Formula & Case & Theory & Remark & 150 °C rate constant for desorption as the intact molecule, as log10(k/s⁻¹) \\
\hline
amorphous SiO$_2$ with 4.1 OH per 100 Å² of surface & Mo(CO)6 adsorbed on a full inhibitor layer of HCOOH (bound by HCOOH + OH* → CHO2* + H2O; 4.1 per nm²), 1.45 nm² periodic slab model & transition-state theory on rev-vdW-DF2//r²SCAN+rVV10 & not checked against measurements; one patch of a glass that a learned potential made; the slab has a lower form; with estimated vibrations & 12.6 \\